Task: estimate the an independent-particle absorption spectrum (r2SCAN+rVV10, shifted to HSE06's gap) result for InS (indium monosulfide) (space group R3m, rhombohedral).
Answer: calculated offset of the absorption edge above Eg 0.08 eV, Δn(589 nm) 0.226 and refractive index n (λ = 589 nm) 2.78

Task: estimate the an independent-particle absorption spectrum (r2SCAN, shifted to HSE06's gap) result for Cs2AuPO4 (space group C2/m, monoclinic) (gap: HSE06, wavelength: 589, thickness: 500).
Answer: calculated offset of the absorption edge above Eg 0.02 eV, refractive index n (λ = 589 nm) 1.83 and Δn(589 nm) 0.306

Q: What does an independent-particle absorption spectrum (r2SCAN, shifted to HSE06's gap) give for MoO2Cl2 (molybdenum dichloride dioxide) (space group Cc, monoclinic)?
A: The calculated offset of the absorption edge above Eg is 0.22 eV, the Δn(589 nm) is 0.371 and the refractive index n (λ = 589 nm) is 2.26.

Q: What does an independent-particle absorption spectrum (r2SCAN, shifted to HSE06+D3's gap) give for Na2SrMg2Ge2 (space group R-3m, rhombohedral)?
A: The calculated offset of the absorption edge above Eg is 0.74 eV.

Q: What does an independent-particle absorption spectrum (r2SCAN, shifted to HSE06+D3's gap) give for MgIn2Te4 (space group R-3m)?
A: The calculated offset of the absorption edge above Eg is 0.44 eV.

Task: estimate the an independent-particle absorption spectrum (r2SCAN, shifted to HSE06's gap) result for Hg2MoO4 (mercurous molybdate) (space group P2/c, monoclinic).
Answer: calculated offset of the absorption edge above Eg 0.35 eV, Δn(589 nm) 0.334 and refractive index n (λ = 589 nm) 2.10

Task: estimate the an independent-particle absorption spectrum (r2SCAN, shifted to HSE06's gap) result for Rb3MgTiBr9 (space group P6322, hexagonal).
Answer: calculated offset of the absorption edge above Eg 0.14 eV, Δn(589 nm) 0.018 and refractive index n (λ = 589 nm) 2.02

Q: What does an independent-particle absorption spectrum (r2SCAN, shifted to HSE06's gap) give for Lu2HgS4 (space group Fd-3m, cubic) (gap: HSE06, wavelength: 589, thickness: 500)?
A: The calculated offset of the absorption edge above Eg is 0.03 eV, the refractive index n (λ = 589 nm) is 2.64 and the Δn(589 nm) is 0.000.

Q: What does an independent-particle absorption spectrum (r2SCAN+rVV10, shifted to HSE06's gap) give for SrSn2S3 (space group Imm2, orthorhombic)?
A: The calculated offset of the absorption edge above Eg is 0.00 eV, the Δn(589 nm) is 0.389 and the refractive index n (λ = 589 nm) is 4.24.

Task: estimate the an independent-particle absorption spectrum (r2SCAN, shifted to HSE06's gap) result for Cr2O4F (space group P4/n, tetragonal) (gap: HSE06, wavelength: 193, thickness: 500).
Answer: calculated offset of the absorption edge above Eg 0.03 eV, refractive index n (λ = 193 nm) 1.92 and Δn(193 nm) 0.179

Task: estimate the an independent-particle absorption spectrum (r2SCAN, shifted to HSE06's gap) result for Ba4Zr2SnTeO12 (space group R3, rhombohedral).
Answer: calculated offset of the absorption edge above Eg 0.20 eV, Δn(589 nm) 0.045 and refractive index n (λ = 589 nm) 2.24

Task: estimate the an independent-particle absorption spectrum (r2SCAN+rVV10, shifted to HSE06's gap) result for DyHS (space group P4/nmm, tetragonal) (remark: 4f levels left out).
Answer: calculated offset of the absorption edge above Eg 1.25 eV, Δn(589 nm) 0.096 and refractive index n (λ = 589 nm) 2.89

Q: What does r2SCAN give for ordered Zr0.5Ti0.5Ta2O4N2 (space group P-1, triclinic) (gap: own, wavelength: 589, thickness: 500)?
A: The calculated offset of the absorption edge above Eg is 0.25 eV, the calculated Kane energy at the minimum direct band gap is 0.15 eV, the refractive index n (λ = 589 nm) is 2.68 and the Δn(589 nm) is 0.140.

Q: What does an independent-particle absorption spectrum (r2SCAN, shifted to HSE06's gap) give for Ti2PoO6 (space group Pbcn) (gap: HSE06, wavelength: 589, thickness: 500)?
A: The calculated offset of the absorption edge above Eg is 0.16 eV, the refractive index n (λ = 589 nm) is 2.61 and the Δn(589 nm) is 0.156.

Task: estimate the an independent-particle absorption spectrum (r2SCAN, shifted to HSE06's gap) result for CaLa2ZnTi2O9 (space group P21/c, monoclinic) (gap: HSE06, wavelength: 589, thickness: 500).
Answer: calculated offset of the absorption edge above Eg 0.14 eV, refractive index n (λ = 589 nm) 2.21 and Δn(589 nm) 0.013

Q: What does an independent-particle absorption spectrum (r2SCAN+rVV10, shifted to HSE06's gap) give for NaN5 (sodium pentazolate) (space group C2/c, monoclinic) (gap: HSE06, wavelength: 589, thickness: 500)?
A: The calculated offset of the absorption edge above Eg is 0.13 eV, the refractive index n (λ = 589 nm) is 1.57 and the Δn(589 nm) is 0.285.